[HSE06] monoclinic HfO2, H_i-H_i complex, total magnetization (μB): 0 for q = +2, 1 for q = +1 (remark: one charge is never the lowest (negative U); the pair isn't bound at some charges; the host also self-traps holes; such energies were too low in their lab check): vertical emission energy for radiative hole capture at charge state +1 = 4.35 eV